Computed values

When Hf substituting for Ta in GdTaO4 [P2/c] (25% Hf) is calculated with HSE06 hybrid DFT, the calculated largest eigenvalue gap in the neighborhood of the Fermi level is 4.772 eV, the net spin magnetisation per cell is 27 Bohr magnetons and the largest local magnetic moment (spin contribution) is 6.947 Bohr magnetons. We ran PET-OMat-S (machine-learned potential) on BiTeSeCl4 [P-1] (remark: doubtful: it includes the strain energy of another functional's geometry) and found that its heat of formation is -0.82 eV atom⁻¹. When Sr5TaSb3O15 [P3m1] is calculated with GGA-PBEsol, the directional harmonic mean hole mass ⟨1/m_h*⟩⁻¹ is 1.524 m0. We ran r2SCAN meta-GGA on Zr2NiSi2 [C2/m] and found that its unit-cell parameter a is 9.817 Å, its lattice parameter b is 3.884 Å, its lattice constant c is 9.503 Å, its ρ is 6.171 g/cm3, its mean distance to the closest neighbouring atom is 2.480 Å and its lattice angle β of the conventional cell is 118.0 degrees. We ran r2SCAN meta-GGA on RhPt2B (100) [Pmmn] (6.9 Å thin film) and found that its calculated band gap is 0.00 eV. When a neutral Mo-on-Cu antisite (MoCu) in TiMoCu [P4/nmm] (relative to the pure elements, supercell of 24 atoms) is calculated with r2SCAN meta-GGA, the formation enthalpy is 1.17 eV. When the (010) surface of In2AlAs2Sb [Cm] (10.8 Å film) is calculated with HSE12, the ionization potential (IP) is 5.38 eV. When a neutral Hf-on-Sn antisite (HfSn) (site 1 of 2) in a sheet of HfNbSn2S8 (simulation box of 36 atoms) is calculated with HSE12s, the electronic DOS in a window of about ±0.4 eV centered on the Fermi energy is 0.229 states/eV per atom. We ran PET-MAD-S 1.6 (machine-learned potential) on MoPd5 [Cmmm] and found that its compression modulus is 175 GPa. When Hg8Zn4Se6Te3S3 [Cm] is calculated with Stillinger-Weber (force field), the compression modulus is 58 GPa. When Ba3NiO5 [I4/mcm] is calculated with HSE06 hybrid DFT, the electronic DOS in a window of about ±0.4 eV centered on the Fermi energy is 0.111 states/eV per atom, the spin polarisation of the electronic states near the Fermi level is -36.83 % and the largest local magnetic moment (spin contribution) is 2.104 Bohr magnetons. We ran GGA-PBEsol on the neutral P vacancy (VP) in Al7P2As5 [Imm2] (simulation box of 28 atoms) and found that its calculated largest eigenvalue gap in the neighborhood of the Fermi level is 0.346 eV and its calculated HOMO-LUMO gap is 0.000 eV. We ran DFT-LDA on a sheet of CrSeI [Pmmn] (N = 3 layers) and found that its WF is 5.48 eV. We ran DFT-LDA on MgCo2O3 [Immm] (remark: not the ground state) and found that its electronic DOS in a window of about ±0.4 eV centered on the Fermi energy is 1.047 states/eV per atom and its largest local magnetic moment (spin contribution) is 2.515 Bohr magnetons. We ran GGA-PBEsol on a neutral Rh-on-Ge antisite (RhGe) in Mn2Rh3Ge [P-3m1] (relative to the pure elements, supercell of 36 atoms) and found that its formation enthalpy is 2.34 eV. We ran PBEsol+D3(BJ) on CuP2 [P21/c] and found that its calculated direct band gap is 0.804 eV. When BaFeN3 (010) [C2/m] (4.4 Å thin film) is calculated with GGA-PBEsol, the net magnetic moment μ is 0.04 μB/atom. We ran GGA-PBEsol on the neutral Li vacancy (VLi) in LiGaMn2O6 [R3] (simulation box of 40 atoms) and found that its net spin magnetisation per cell is 23 Bohr magnetons and its largest local magnetic moment (spin contribution) is 2.525 Bohr magnetons. We ran HISS on a sheet of TaW4S8Se2 [Cm] (N = 2 layers) and found that its electronic DOS in a window of about ±0.2 eV centered on the Fermi energy is 0.170 states/eV per atom. When GeSiO4 (010) [Cmmm] (9.2 Å thin film) is calculated with HSEsol, the EA is 4.72 eV. We ran HSE06 hybrid DFT on MgScCu2 [Fm-3m] and found that its calculated band gap is 0.00 eV. We ran MS0 on PbSnPo2 (11-20) [R-3m] (6.9 Å thin film) (remark: doubtful: it includes the strain energy of another functional's geometry) and found that its surface energy is 0.46 J m⁻². We ran PBEsol+SOC on EuOBr [P4/nmm] and found that its net magnetic moment μ is 1.99 μB/atom. When CsPtF6 (11-20) [R-3m] (12.0 Å thin film) is calculated with GGA-PBEsol, the electronic DOS in a window of about ±0.2 eV centered on the Fermi energy is 1.764 states/eV per atom.